According to r2SCAN+DMFT at 600 K with a fixed double counting, paramagnetic, Cr3AlC2 (P63/mmc) has an energy gap from paramagnetic DMFT of 0.0 eV, an instantaneous local moment (DFT+DMFT) of 2.026 Bohr magnetons and a long-time μ_loc (DMFT) of 0.64 Bohr magnetons.